## non-crystalline In–Ga–Zn oxide with [In]:[Ga]:[Zn] = 2:1:1, O atom (bonded to 2 In and 1 Ga at 1.88 to 2.20 Å), no defects, quench #1
r2SCAN with semicore states results
remark: such values missed their lab check; a learned potential made the glass
quadrupole coupling C_Q of ¹⁷O: 5.17 MHz

## glassy In2O3, O atom (bonded to 4 In; 2.36 Å from the defect) at interstitial H (charge -1; as H on metal; nearest metals In at 1.8 Å, In at 2.0 Å, In at 2.2 Å, In at 3.0 Å and In at 3.4 Å)
LAK on r2SCAN geometries results
remark: such values missed their lab check; a learned potential made the glass; usually not the lowest form at this charge; includes a lasting rearrangement of the glass
quadrupole coupling C_Q of ¹⁷O: -2.51 MHz

## amorphous Ga-Zn oxide (Ga:Zn = 2:1), O atom (bonded to 2 Ga and 2 Zn; 3.77 Å from the defect) at interstitial H (charge +1; as a hydroxyl; nearest metals Ga at 2.4 Å, Zn at 2.5 Å, Zn at 2.5 Å, Ga at 2.7 Å and Ga at 2.8 Å)
r2SCAN results
remark: such values missed their lab check; a learned potential made the glass; the sign means little, as η is near 1
quadrupole coupling C_Q of ¹⁷O: -2.39 MHz
field-gradient asymmetry η: 0.95

## amorphous InGaZnO4 of low density (5.24 g/cm³), O atom (bonded to 2 Ga and 2 Zn at 1.85 to 2.23 Å), defect-free, quenched sample 7
HSE06 on r2SCAN geometries results
remark: such values missed their lab check; a learned potential made the glass
quadrupole coupling C_Q of ¹⁷O: 3.20 MHz

## non-crystalline In–Ga–Zn oxide with [In]:[Ga]:[Zn] = 10:1:1, O atom (bonded to 4 In; 3.67 Å from the defect) at an O vacancy holding two H (charge 0; as two H on metals; the missing O was bonded to 4 In; nearest metals In at 2.1 Å, In at 2.2 Å, In at 2.3 Å, In at 2.3 Å and In at 3.4 Å)
LAK on r2SCAN geometries results
remark: such values missed their lab check; a learned potential made the glass
quadrupole coupling C_Q of ¹⁷O: 2.44 MHz

## non-crystalline In–Ga–Zn oxide with [In]:[Ga]:[Zn] = 1:3:6, O atom (bonded to 4 Zn; 2.93 Å from the defect) at an O vacancy (charge 0; the missing O was bonded to 1 Ga and 2 Zn; nearest metals Zn at 1.6 Å, Ga at 1.6 Å, Zn at 2.2 Å, Zn at 2.6 Å and Ga at 3.3 Å)
LAK on r2SCAN geometries results
remark: such values missed their lab check; a learned potential made the glass
quadrupole coupling C_Q of ¹⁷O: 2.25 MHz

## indium zinc oxide (amorphous, 1 In per 1 Zn), O atom (bonded to 2 In and 2 Zn; to 3 In and 1 Zn without the defect; 3.79 Å from the defect) at interstitial H (charge +1; as a hydroxyl; nearest metals Zn at 2.2 Å, Zn at 2.4 Å, Zn at 2.5 Å, In at 2.6 Å and In at 2.7 Å)
LAK on r2SCAN geometries results
remark: such values missed their lab check; a learned potential made the glass; includes a lasting rearrangement of the glass; the sign means little, as η is near 1
quadrupole coupling C_Q of ¹⁷O: -1.67 MHz

## glassy Ga2O3, O atom (bonded to 3 Ga; 3.52 Å from the defect) at an O vacancy holding one H (charge +1; as H on metal; the missing O was bonded to 3 Ga; nearest metals Ga at 1.8 Å, Ga at 2.0 Å, Ga at 2.9 Å, Ga at 3.0 Å and Ga at 3.4 Å)
HSE06 on r2SCAN geometries results
remark: such values missed their lab check; a learned potential made the glass
quadrupole coupling C_Q of ¹⁷O: 4.60 MHz

## indium gallium oxide (amorphous, 2 In per 1 Ga), O atom (bonded to 4 In; 2.72 Å from the defect) at an O vacancy holding two H (charge +2; as one H on metal and a hydroxyl; the missing O was bonded to 4 In; nearest metals In at 2.1 Å, In at 2.2 Å, In at 2.3 Å, In at 2.6 Å and In at 3.6 Å)
HSE06 on r2SCAN geometries results
remark: such values missed their lab check; a learned potential made the glass
quadrupole coupling C_Q of ¹⁷O: -3.27 MHz

## indium zinc oxide (amorphous, 1 In per 3 Zn), O atom (bonded to 1 In and 2 Zn; to 1 In and 4 Zn without the defect; 3.76 Å from the defect) at interstitial H (charge +1; as a hydroxyl; nearest metals Zn at 2.3 Å, Zn at 2.4 Å, Zn at 2.4 Å, Zn at 2.6 Å and Zn at 2.6 Å)
HSE06 on r2SCAN geometries results
remark: such values missed their lab check; a learned potential made the glass
quadrupole coupling C_Q of ¹⁷O: 3.36 MHz

## non-crystalline In–Ga–Zn oxide with [In]:[Ga]:[Zn] = 4:1:1, O atom (bonded to 3 In and 1 Zn at 2.14 to 2.19 Å) (the higher in coupling of 2 such), no defects, quench #2
r2SCAN results
remark: such values missed their lab check; a learned potential made the glass
quadrupole coupling C_Q of ¹⁷O: 3.34 MHz
field-gradient asymmetry η: 0.33

## amorphous In-Ga oxide (In:Ga = 1:2), O atom (bonded to 3 Ga; 3.65 Å from the defect) at an O vacancy (charge +2; the missing O was bonded to 1 In and 2 Ga; nearest metals Ga at 2.1 Å, In at 2.1 Å, Ga at 2.2 Å, Ga at 2.6 Å and Ga at 3.4 Å)
LAK on r2SCAN geometries results
remark: such values missed their lab check; a learned potential made the glass; includes a lasting rearrangement of the glass
quadrupole coupling C_Q of ¹⁷O: 5.43 MHz